Computed values

VC in P63/mmc | GGA-PBE | density 5.74 g/cm³ | cohesive energy 7.06 eV/atom | states at Fermi level 0.30 per eV per atom [observed: VC (cubic, Fm-3m): cohesive energy 6.9 eV per atom (atomization energy from thermochemical data at 298 K); VC (face-centred cubic, Fm-3m): density 5.77 g/cm³]
VCl4 in P21/c | r2SCAN+U (remark: the magnetic order is undecided) | largest atomic moment 0.89 μB | magnetisation 0.07 T | lead of parallel spins over the best other order 0.0 meV per magnetic atom
fluorite-type SrF2 | HSE | calculated least direct gap 9.19 eV
CsTlMnCl6 in F-43m | PBE+U | volume 31.5 Å³ per atom
Hf3Zr4Co2B10 in Cmmm, no spin | r²SCAN | density 8.67 g/cm³ | cohesive energy 6.82 eV/atom | states at Fermi level 0.30 per eV per atom
ThV2F8 in P422 | r2SCAN+U | density 3.72 g/cm³
MgAl2H8 in P-3m1 | HSE | calculated band gap 5.75 eV
MnMoBr5 in C2/m | r2SCAN+U+rVV10 | density 4.30 g/cm³